First-principles data

formula; case; functional; remark; result
PhSH adsorbed on amorphous SiO2 with 4.1 F per nm²; coverage 0.69 per nm², intact; HSE06-D3//r2SCAN+rVV10; "not checked against measurements; one small patch, and a learned potential made the glass; the surface is metastable, as it has a lower form"; adsorption energy (negative if bound) -0.81 eV
HNEt2 adsorbed on bare anatase TiO2(101); coverage 0.86 per nm², intact; HSE06-D3//r2SCAN+rVV10; -; adsorption energy (negative if bound) -1.57 eV
adsorbed SiH2 on bare Ru(0001); 0.99 intact molecules per nm²; r2SCAN+rVV10; "this method missed its lab check; partly dissociated, with a bond stretched by over 18%; at best metastable, as a reacted form is lower in r2SCAN+rVV10"; adsorption energy (negative if bound) -5.06 eV
SiCl3I adsorbed on Si-terminated Mo3Si(110); -; RPBE//rev-vdW-DF2; "the same calculation in rev-vdW-DF2 missed its lab check; an adsorbed state has a lower form, perhaps behind a barrier"; "adsorption energy E_ads (negative = bound) 0.25 eV; E_f (vs. HCl(g), SiH4(g), HI(g), H2(g)) -2.37 eV"